Simulation summary

r2SCAN ΔSCF on r2SCAN+rVV10 geometries run on clean amorphous InGaZnO4 (remark: its lab check passed, but had no case like this; one small patch, and a learned potential made the glass; its calibration, in a metal, may not carry over) finished: core-level In 3d5/2 binding energy (interior line, about 5 Å deep, from the vacuum level, calibrated to one measured line) = 450.38 eV, core-level Ga 2p3/2 binding energy (interior line, about 5 Å deep, from the vacuum level, calibrated to one measured line) = 1123.01 eV, core-level Zn 2p3/2 binding energy (interior line, about 5 Å deep, from the vacuum level, calibrated to one measured line) = 1027.16 eV